## PbFCl-type SrFI, 2D slab, layer number N = 1
DFT-LDA results
effective mass of electrons: 0.32 m_0

## CsTlClBr (P4mm)
DFT (PBEsol) results
remark: doubtful
effective mass of electrons: 0.42 m_0

## monoclinic lithium niobate (C2/m, No. 12)
r2SCAN meta-GGA results
remark: doubtful
effective mass of electrons: 1.42 m_0

## trigonal MgCd2Zn3Se6 (P31m, No. 157)
DFT-LDA results
effective mass of electrons: 0.09 m_0

## monoclinic Bi3SbTe6 (Cm, No. 8), 2D slab, layer number N = 1
PBE+D4 results
effective mass of electrons: 0.10 m_0

## orthorhombic Ba3Zr2SnO9 (Cmmm, No. 65)
DFT-LDA results
effective mass of electrons: 0.60 m_0

## rhombohedral Li2NbBiO6 (R-3, No. 148)
DFT (PBE) results
effective mass of electrons: 0.70 m_0

## rhombohedral K3NbSe4 (R3c, No. 161)
r2SCAN meta-GGA results
effective mass of electrons: 1.10 m_0

## orthorhombic germanium monosulfide, 2D slab, N = 4 layers
rVV10 results
remark: doubtful
effective mass of electrons: 1.85 m_0

## Y2AlInN4 (Pmm2)
DFT (PBEsol) results
effective mass of electrons: 0.46 m_0

## monoclinic Hf3ZrS4Se4 (Pm, No. 6), 2D slab, layer number N = 1
DFT (PBE) results
effective mass of electrons: 0.35 m_0

## rhombohedral CsKPt4Se6 (R3m, No. 160)
DFT-LDA results
effective mass of electrons: 0.34 m_0

## monoclinic Sn2Pb2Ge4SeS7 (Cm, No. 8)
optB86b-vdW results
effective mass of electrons: 0.34 m_0

## hexagonal indium monotelluride (P63/mmc, No. 194), 2D slab, N = 3 layers
r2SCAN+D3(BJ) results
effective mass of electrons: 0.31 m_0

## orthorhombic InCr3O4Cl4 (Pmm2, No. 25)
rVV10 results
remark: doubtful
effective mass of electrons: 1.59 m_0

## HfSiO4 (Fmmm)
DFT (PBEsol) results
effective mass of electrons: 0.78 m_0

## CsCl-type CsBr (Pm-3m)
DFT (PBEsol) results
effective mass of electrons: 0.29 m_0

## trigonal H2CdO2 (P-3m1, No. 164), 2D slab, N = 2 layers
r2SCAN+D3(BJ) results
effective mass of electrons: 0.36 m_0

## Al2SeS, 2D slab
DFT-LDA results
remark: doubtful
effective mass of electrons: 0.51 m_0

## monoclinic In4TeSeS2 (Pm, No. 6), 2D slab, layer number N = 1
DFT-LDA results
effective mass of electrons: 0.19 m_0

## orthorhombic SnGeSSe (Pmc21, No. 26), 2D slab, N = 3 layers
DFT-LDA results
effective mass of electrons: 0.47 m_0

## triclinic In2Ga4P3As3 (P1, No. 1)
DFT (PBEsol) results
effective mass of electrons: 0.05 m_0

## monoclinic HfZrS2Se2 (Cm, No. 8), 2D slab, layer number N = 1
r2SCAN meta-GGA results
remark: doubtful
effective mass of electrons: 0.41 m_0

## tetragonal Cs2InAlBr4Cl2 (I4/mmm, No. 139)
DFT (PBEsol) results
effective mass of electrons: 0.35 m_0

## TiBrCl (P4/nmm)
DFT-LDA results
remark: doubtful: the gap is so narrow that the bands may be inverted
effective mass of electrons: 0.72 m_0

## triclinic HfZrTi2S8 (P1, No. 1)
DFT (PBEsol) results
remark: doubtful
effective mass of electrons: 1.82 m_0

## monoclinic MgCd4HgSe4S2 (Cm, No. 8)
LAK results
effective mass of electrons: 0.15 m_0

## Al4As3P (P-43m)
DFT (PBE) results
effective mass of electrons: 0.31 m_0

## In3AlGa2N6 (Cm)
DFT (PBEsol) results
effective mass of electrons: 0.10 m_0

## monoclinic Ge3SnSi2N8 (Pm, No. 6)
r2SCAN meta-GGA results
effective mass of electrons: 0.30 m_0

## tetragonal Cs2PdHgICl5 (I4mm, No. 107)
DFT (PBE) results
effective mass of electrons: 0.84 m_0

## Cd3ZnSe2Te2 (Cmm2)
DFT (PBE) results
effective mass of electrons: 0.05 m_0